{"formula": "La2O2(CO3)", "sg": "Ama2, No. 40", "xc": "r²SCAN", "conduction-band effective mass along b [m_0]": 1.1, "electron effective mass along the c axis [m_0]": 1.2, "electron effective mass along [100] [m_0]": 3.9}